DFT-r2SCAN run on Ba₂AuGa₇ [P-4m2, tetragonal] finished: number of 5p electrons per barium atom in filled states = 5.9, Ba 5p-band center vs. EF (occupied states) = -13.53 eV, number of 5d electrons per gold atom in filled states = 9.6, Au 5d-band center vs. EF (occupied states) = -4.75 eV, number of 4s electrons per gallium atom in filled states = 1.2, Ga 4s-band center vs. EF (occupied states) = -6.30 eV
DFT-r2SCAN run on Sc₅HfNi₆ [Immm, orthorhombic] finished: number of 3d electrons per scandium atom in filled states = 1.9, Sc 3d-band center vs. EF (occupied states) = -2.25 eV, number of 5d electrons per hafnium atom in filled states = 3.3, Hf 5d-band center vs. EF (occupied states) = -2.70 eV, number of 3d electrons per nickel atom in filled states = 8.9, Ni 3d-band center vs. EF (occupied states) = -2.18 eV
DFT-r2SCAN run on CsBa(BH₄)₃ [P2₁2₁2, orthorhombic] finished: number of 1s electrons per hydrogen atom in filled states = 1.0, H 1s-band center vs. VBM (occupied states) = -1.82 eV
r2SCAN+rVV10 run on antimony oxysulfide [P4/nmm, tetragonal] finished: number of 5s electrons per antimony atom in filled states = 1.8, Sb 5s-band center vs. VBM (occupied states) = -8.57 eV, number of 5p electrons per antimony atom in filled states = 1.8, Sb 5p-band center vs. VBM (occupied states) = -4.88 eV, number of 2p electrons per oxygen atom in filled states = 4.9, O 2p-band center vs. VBM (occupied states) = -5.31 eV
r2SCAN+rVV10 run on ordered HgTe₀.₂Se₀.₈ [P3m1, trigonal] finished: number of 5d electrons per mercury atom in filled states = 10, Hg 5d-band center vs. EF (occupied states) = -7.08 eV, number of 5s electrons per tellurium atom in filled states = 1.9, Te 5s-band center vs. EF (occupied states) = -11.41 eV, number of 5p electrons per tellurium atom in filled states = 4.9, Te 5p-band center vs. EF (occupied states) = -2.56 eV
DFT-r2SCAN run on Pd₁₂Cu₆Ge [R-3, rhombohedral] finished: number of 4d electrons per palladium atom in filled states = 9.4, Pd 4d-band center vs. EF (occupied states) = -2.70 eV, number of 3d electrons per copper atom in filled states = 9.8, Cu 3d-band center vs. EF (occupied states) = -2.16 eV, number of 4s electrons per germanium atom in filled states = 1.4, Ge 4s-band center vs. EF (occupied states) = -9.28 eV
DFT-r2SCAN run on La₂Co₂Ga₂N [C2/m, monoclinic] finished: number of 5d electrons per lanthanum atom in filled states = 2.0, La 5d-band center vs. EF (occupied states) = -2.46 eV, number of 4f electrons per lanthanum atom in filled states = 0.2, La 4f-band center vs. EF (occupied states) = -1.86 eV, number of 3d electrons per cobalt atom in filled states = 7.7, Co 3d-band center vs. EF (occupied states) = -2.17 eV
r2SCAN+U run on CuPd₂O₅ [C2/c, monoclinic] finished: number of 3d electrons per copper atom in filled states = 9.2, Cu 3d-band center vs. VBM (occupied states) = -3.56 eV, number of 4d electrons per palladium atom in filled states = 7.9, Pd 4d-band center vs. VBM (occupied states) = -4.06 eV, number of 2p electrons per oxygen atom in filled states = 4.9, O 2p-band center vs. VBM (occupied states) = -3.62 eV
DFT-r2SCAN run on Sc₂HfAs₂ [P4/mbm, tetragonal] finished: number of 4p electrons per arsenic atom in filled states = 3.9, As 4p-band center vs. EF (occupied states) = -3.82 eV
DFT-r2SCAN run on MgRh₄Zn₂In [P4/mmm, tetragonal] finished: number of 4d electrons per rhodium atom in filled states = 8.7, Rh 4d-band center vs. EF (occupied states) = -1.91 eV, number of 3d electrons per zinc atom in filled states = 10, Zn 3d-band center vs. EF (occupied states) = -6.70 eV, number of 5s electrons per indium atom in filled states = 1.2, In 5s-band center vs. EF (occupied states) = -6.34 eV
r2SCAN+rVV10 run on C6H4N2Se [P21/c] finished: number of 2p electrons per carbon atom in filled states = 2.7, C 2p-band center vs. VBM (occupied states) = -4.70 eV, number of 1s electrons per hydrogen atom in filled states = 0.7, H 1s-band center vs. VBM (occupied states) = -5.90 eV, number of 2p electrons per nitrogen atom in filled states = 3.5, N 2p-band center vs. VBM (occupied states) = -3.27 eV
DFT-r2SCAN run on Gd₂Co₃Zn₁₄ [R-3m, rhombohedral] finished: number of 5d electrons per gadolinium atom in filled states = 3.0, Gd 5d-band center vs. EF (occupied states) = -2.27 eV, number of 4f electrons per gadolinium atom in filled states = 7.0, Gd 4f-band center vs. EF (occupied states) = -5.41 eV, number of 3d electrons per cobalt atom in filled states = 8.0, Co 3d-band center vs. EF (occupied states) = -2.05 eV
r2SCAN+rVV10 run on LiPb₂SbTe₄ [P2/m, monoclinic] finished: number of 6s electrons per lead atom in filled states = 1.9, Pb 6s-band center vs. VBM (occupied states) = -7.87 eV, number of 6p electrons per lead atom in filled states = 1.8, number of 5s electrons per antimony atom in filled states = 1.9, Sb 5s-band center vs. VBM (occupied states) = -9.13 eV, number of 5p electrons per antimony atom in filled states = 2.7
DFT-r2SCAN run on Ba₃Pd₃Sn₂ [Pnma, orthorhombic] finished: number of 5p electrons per barium atom in filled states = 6.0, Ba 5p-band center vs. EF (occupied states) = -14.11 eV, number of 4d electrons per palladium atom in filled states = 9.5, Pd 4d-band center vs. EF (occupied states) = -2.95 eV, number of 5s electrons per tin atom in filled states = 1.6, Sn 5s-band center vs. EF (occupied states) = -7.37 eV
r2SCAN+rVV10 run on K₃PoS₂ [P-62m, hexagonal] finished: number of 3p electrons per potassium atom in filled states = 6.0, K 3p-band center vs. EF (occupied states) = -14.30 eV, number of 6p electrons per polonium atom in filled states = 4.7, Po 6p-band center vs. EF (occupied states) = -1.65 eV, number of 3p electrons per sulfur atom in filled states = 4.8, S 3p-band center vs. EF (occupied states) = -2.67 eV
DFT-r2SCAN run on Li₃AuGa₂ [I4₁/amd, tetragonal] finished: number of 5d electrons per gold atom in filled states = 9.6, Au 5d-band center vs. EF (occupied states) = -4.98 eV, number of 4s electrons per gallium atom in filled states = 1.3, Ga 4s-band center vs. EF (occupied states) = -6.44 eV, number of 4p electrons per gallium atom in filled states = 2.7, Ga 4p-band center vs. EF (occupied states) = -2.71 eV
DFT-r2SCAN run on La₂Ir₃PtP₄ [P-4m2, tetragonal] finished: number of 5d electrons per lanthanum atom in filled states = 2.3, La 5d-band center vs. EF (occupied states) = -3.29 eV, number of 4f electrons per lanthanum atom in filled states = 0.2, La 4f-band center vs. EF (occupied states) = -2.21 eV, number of 5d electrons per iridium atom in filled states = 7.9, Ir 5d-band center vs. EF (occupied states) = -3.52 eV
DFT-r2SCAN run on C14 Laves phase ThTc₂ finished: number of 6d electrons per thorium atom in filled states = 2.9, Th 6d-band center vs. EF (occupied states) = -2.53 eV, number of 5f electrons per thorium atom in filled states = 0.6, Th 5f-band center vs. EF (occupied states) = -1.50 eV, number of 4d electrons per technetium atom in filled states = 6.0, Tc 4d-band center vs. EF (occupied states) = -2.32 eV
DFT-r2SCAN run on Pt2AuGe4 [C2/m] finished: number of 5d electrons per platinum atom in filled states = 8.9, Pt 5d-band center vs. EF (occupied states) = -4.38 eV, number of 5d electrons per gold atom in filled states = 9.6, Au 5d-band center vs. EF (occupied states) = -4.94 eV, number of 4s electrons per germanium atom in filled states = 1.6, Ge 4s-band center vs. EF (occupied states) = -8.66 eV
r2SCAN+rVV10 run on Cs₃KAu₆S₅ [P31m, trigonal] finished: number of 3p electrons per sulfur atom in filled states = 4.8, S 3p-band center vs. VBM (occupied states) = -2.60 eV
DFT-r2SCAN run on RbTaWO₆ [Ima2, orthorhombic] finished: number of 2p electrons per oxygen atom in filled states = 4.9, O 2p-band center vs. VBM (occupied states) = -2.22 eV
r2SCAN+rVV10 run on C11H7BF9N3 [P21] finished: number of 2p electrons per carbon atom in filled states = 2.5, C 2p-band center vs. VBM (occupied states) = -5.36 eV, number of 1s electrons per hydrogen atom in filled states = 0.7, H 1s-band center vs. VBM (occupied states) = -5.31 eV, number of 2p electrons per boron atom in filled states = 0.8, B 2p-band center vs. VBM (occupied states) = -5.94 eV
DFT-r2SCAN run on RaFeIO₆ [P312, trigonal] finished: number of 3d electrons per iron atom in filled states = 5.7, Fe 3d-band center vs. VBM (occupied states) = -4.10 eV, number of 5p electrons per iodine atom in filled states = 1.4, I 5p-band center vs. VBM (occupied states) = -6.65 eV, number of 2p electrons per oxygen atom in filled states = 5.1, O 2p-band center vs. VBM (occupied states) = -3.05 eV
DFT-r2SCAN run on Zr₆Pd₁₆Al₇ [Fm-3m, cubic] finished: number of 4d electrons per zirconium atom in filled states = 2.8, Zr 4d-band center vs. EF (occupied states) = -2.27 eV, number of 4d electrons per palladium atom in filled states = 9.3, Pd 4d-band center vs. EF (occupied states) = -3.63 eV, number of 3p electrons per aluminum atom in filled states = 2.3, Al 3p-band center vs. EF (occupied states) = -3.39 eV
DFT-r2SCAN run on Ba8Pd2In3 [C2/m] finished: number of 5p electrons per barium atom in filled states = 6.0, Ba 5p-band center vs. EF (occupied states) = -14.35 eV, number of 4d electrons per palladium atom in filled states = 9.7, Pd 4d-band center vs. EF (occupied states) = -2.77 eV, number of 5s electrons per indium atom in filled states = 1.6, In 5s-band center vs. EF (occupied states) = -4.99 eV
r2SCAN+rVV10 run on K₃BeCl₅ [I4/mcm, tetragonal] finished: number of 3p electrons per potassium atom in filled states = 6.0, K 3p-band center vs. VBM (occupied states) = -11.44 eV, number of 3p electrons per chlorine atom in filled states = 5.6, Cl 3p-band center vs. VBM (occupied states) = -1.40 eV
DFT-r2SCAN run on Sr₃Rh₃Ga₈ [Immm, orthorhombic] finished: number of 4d electrons per rhodium atom in filled states = 8.5, Rh 4d-band center vs. EF (occupied states) = -2.28 eV, number of 4s electrons per gallium atom in filled states = 1.2, Ga 4s-band center vs. EF (occupied states) = -6.38 eV, number of 4p electrons per gallium atom in filled states = 2.2, Ga 4p-band center vs. EF (occupied states) = -2.90 eV
DFT-r2SCAN run on K₂BaPbF₆ [P2₁/c, monoclinic] finished: number of 3p electrons per potassium atom in filled states = 6.0, K 3p-band center vs. VBM (occupied states) = -11.46 eV, number of 5p electrons per barium atom in filled states = 5.9, Ba 5p-band center vs. VBM (occupied states) = -10.05 eV, number of 6s electrons per lead atom in filled states = 1.9, Pb 6s-band center vs. VBM (occupied states) = -4.46 eV
r2SCAN+rVV10 run on MnP2S6 [R3] finished: number of 3d electrons per manganese atom in filled states = 5.3, Mn 3d-band center vs. VBM (occupied states) = -3.19 eV, number of 3p electrons per phosphorus atom in filled states = 2.9, number of 3p electrons per sulfur atom in filled states = 4.5, S 3p-band center vs. VBM (occupied states) = -2.64 eV
DFT-r2SCAN run on ordered YPt₂In₀.₅Al₀.₅ [P-3m1, trigonal] finished: number of 4d electrons per yttrium atom in filled states = 2.0, Y 4d-band center vs. EF (occupied states) = -2.89 eV, number of 5d electrons per platinum atom in filled states = 9.0, Pt 5d-band center vs. EF (occupied states) = -3.38 eV, number of 5s electrons per indium atom in filled states = 1.2, In 5s-band center vs. EF (occupied states) = -6.39 eV
r2SCAN+rVV10 run on C₄H₁₈N₂O₉P₂Zn [P-1, triclinic] finished: number of 2p electrons per nitrogen atom in filled states = 3.6, N 2p-band center vs. VBM (occupied states) = -6.75 eV, number of 1s electrons per hydrogen atom in filled states = 0.6, H 1s-band center vs. VBM (occupied states) = -5.69 eV, number of 3d electrons per zinc atom in filled states = 9.9, Zn 3d-band center vs. VBM (occupied states) = -3.63 eV
DFT-r2SCAN run on Sc₂Nb₃Ge₃ [Amm2, orthorhombic] finished: number of 3d electrons per scandium atom in filled states = 1.9, Sc 3d-band center vs. EF (occupied states) = -1.75 eV, number of 4d electrons per niobium atom in filled states = 4.3, Nb 4d-band center vs. EF (occupied states) = -2.25 eV, number of 4s electrons per germanium atom in filled states = 1.3, Ge 4s-band center vs. EF (occupied states) = -9.21 eV